Simulation summary

1. Fe₃Pt₂Pd, (101) film, ~10 Å thick ({301} of the parent tetragonal lattice), outermost Pt replaced by Co: HSE06 workfunction 4.2 eV
2. Nb₄GaGe(1 0 1) surface [No. 124], film thickness 6.0 Å: vdW-DF2 workfunction 4.2 eV
3. Au₅Cu₄, (001) film, thickness t ≈ 7 Å: PBEsol workfunction 4.8 eV
4. Zr2CuZn6, (0001) film, about 11 Å thick (on the ordered crystal's own axes), with Hg for the outermost Zn: PBEsol workfunction 4.6 eV